Calculated properties

Th3Y in C2/m
functional: r2SCAN
formation energy: 0.0 eV/atom

AlGeTe3 in R-3
functional: r2SCAN+rVV10
formation energy: -0.3 eV/atom

pyrite-type magnesium ditelluride
functional: r2SCAN+rVV10
density: 5.31 g/cm³
energy above competing phases: -27 meV/atom
cohesive energy: 2.97 eV/atom

anti-Ruddlesden–Popper Ca4As2O in I4/mmm
functional: G0W0 with spin-orbit coupling
theoretical band gap: 2.5 eV